Calculated properties

compound & symmetry & case & functional & E$_{vac}$ − E$_F$ [eV] \\
\hline
(001)-oriented GdB$_{12}$ surface & Fm$\bar{3}$m & t$_{film}$ = 7.5 Å & GGA-PBEsol & 5.21 \\
(110)-oriented NiCu surface & P4/mmm & t$_{film}$ = 7.0 Å & GGA-PBEsol & 4.88 \\
MoW$_2$S$_6$ & - & Bi dopant on a W site (Bi$_{\mathrm{W}}$) (site 1 of 2) in a sheet, with 16.7% bismuth & r2SCAN meta-GGA & 5.56 \\
(100)-oriented NiCoHfSi$_2$ surface & I$\bar{4}$m2 & t$_{film}$ = 7.4 Å & DFT-LDA & 4.68 \\
(110)-oriented half-Heusler NiScSb surface & F$\bar{4}$3m & t$_{film}$ = 6.4 Å & GGA-PBE & 3.98 \\
(10$\bar{1}$0)-oriented CoRe$_3$ surface & P6$_3$/mmc & t$_{film}$ = 13.8 Å & DFT-LDA & 5.04 \\
(010)-oriented Sn$_8$CuAu surface & C222 & t$_{film}$ = 12.2 Å & r2SCAN meta-GGA & 4.14 \\
(001)-oriented Sn$_4$Ge$_3$ surface & C2/m & t$_{film}$ = 18.4 Å & r2SCAN meta-GGA & 4.27 \\